Computed values

rock-salt LiCl (Fm-3m) by r²SCAN+rVV10 => low-frequency dielectric constant 11.0; vs measured: static permittivity 11.05 (NaCl type)
cubic Sc2Cr3O12 (scandium chromate) (No. 198) by r²SCAN => low-frequency dielectric constant 10.7
orthorhombic AlOCl (aluminum oxychloride) (No. 59) by r²SCAN+D4 => low-frequency dielectric constant 6.3
monoclinic SrAu2(SO4)4 (No. 15) by r²SCAN+rVV10 => low-frequency dielectric constant 5.6
orthorhombic NaAuTe (No. 67) by r²SCAN+rVV10 => low-frequency dielectric constant 10.8
rhombohedral MgScAlO4 (No. 160) by r²SCAN => low-frequency dielectric constant 12.1
cubic KTeO3 (No. 225) by r²SCAN => low-frequency dielectric constant 108.8
TlAsTe2 (Cc) by r²SCAN => low-frequency dielectric constant 20.2
cubic zirconium vanadate (No. 205) by r²SCAN => low-frequency dielectric constant 16.8; vs measured: static permittivity 15.8 (ceramic, 298 K, above 10 MHz, excluding ionic relaxation and grain-boundary polarisation)
monoclinic PdGe2Se4 (No. 10) by r²SCAN+rVV10 => low-frequency dielectric constant 10.7
tetragonal RbBF4 (rubidium tetrafluoroborate) (No. 141) by r²SCAN => low-frequency dielectric constant 4.6
rock-salt PbSe (Fm-3m) by r²SCAN+rVV10 => low-frequency dielectric constant 199.1; vs measured: static permittivity 227 (NaCl type, 77 K)
NiGeS (Cc) by r²SCAN => low-frequency dielectric constant 24.1
tetragonal ordered TlI1.5Br0.5 (No. 107) by r²SCAN+rVV10 => low-frequency dielectric constant 19.6
triclinic Pb2B2O5 (No. 2) by r²SCAN => low-frequency dielectric constant 24.4
orthorhombic PrTiO2N (No. 19) by r²SCAN+rVV10 => low-frequency dielectric constant 50.9
tetragonal BaMgPF (No. 129) by r²SCAN => low-frequency dielectric constant 13.2
hexagonal WTe2 (tungsten ditelluride) (No. 194) by HSE06+D3 => low-frequency dielectric constant 16.3
β-zinc molybdate by r²SCAN => low-frequency dielectric constant 19.8; vs measured: ZnMoO4 (P-1): static permittivity 8.67 (ceramic, microwave frequency)
cubic Fr2SiF6 (No. 225) by HSE => low-frequency dielectric constant 5.9
monoclinic AcBiO2Se (No. 8) by r²SCAN => low-frequency dielectric constant 26.1
BiHg4Se2Cl5 (P21/c) by r²SCAN+rVV10 => low-frequency dielectric constant 14.8
hexagonal RbLiWO4 (No. 173) by r²SCAN => low-frequency dielectric constant 5.9
3R-AgScO2 by HSE => low-frequency dielectric constant 11.4
aphthitalite (tripotassium sodium disulfate) by r²SCAN+rVV10 => low-frequency dielectric constant 6.7
LiSnAsTe (Pca21) by r²SCAN => low-frequency dielectric constant 11.6
orthorhombic Tl3InCl4 (No. 25) by r²SCAN+rVV10 => low-frequency dielectric constant 39.9
monoclinic LaAg(IO3)4 (No. 9) by r²SCAN+D4 => low-frequency dielectric constant 11.8
tetragonal Na2CuBN2 (No. 139) by HSE => low-frequency dielectric constant 7.8
BaSnS3 (Pnma) by r²SCAN => low-frequency dielectric constant 16.3
monoclinic BaHBO2 (No. 14) by r²SCAN => low-frequency dielectric constant 8.6
cubic K2Nb2Si3O12 (No. 198) by r²SCAN => low-frequency dielectric constant 15.5